With ωB97M-V/SMD//B3LYP-D4, we obtain for the aqueous cleavage of the Si-O bond of Si(OH)2-O in the ring Si(OH)2O(SiH2O)4 (a cluster model of SiO2) by two HF (3 more waters included explicitly, 1 mol dm⁻³ etchant with its components already associated, proceeds associatively) (remark: this method missed its lab check; in ωB97M-V/SMD it lies below a neighboring minimum, so is no barrier from that side; a structure keeps a stray imaginary mode) a Gibbs energy of the third transition state relative to the separated reactants (Si-O breaks, 25 °C) of 35.6 kJ/mol.